Computed values

| compound | symmetry | theory | ΔE to next VB (same spin) [eV] |
|---|---|---|---|
| LiMg2HgF8 | Cmmm | r²SCAN | 0.19 |
| Cu3Cr4(PO4)6 | P-1 | r2SCAN+U | 0.02 |